Simulation summary

* AgZn3 (P6_3/mmc): GGA-PBEsol phonon-limited resistivity at 300 K 4.9 μΩ cm
* Hf2CN (R-3m): GGA-PBEsol phonon-limited resistivity at 300 K 10.1 μΩ cm